Q: What does GLLB-SC give for cadmium diphosphide (CdP2) [Pna21] (-1% (100) biaxial strain)?
A: The electron effective mass is 0.53 electron masses.

Q: What does r²SCAN give for Sb4Te3 [R-3m]?
A: The formation energy is -0.09 eV per atom.